r2SCAN+U run on Mo2FeMgO8 (#15) finished: E_f = -2.12 eV per atom